* PbSi2 [P2/m, no. 10], fixed SnSi2 cell: MS2 density of states within about 0.4 eV of the Fermi energy 0.126 states/eV per atom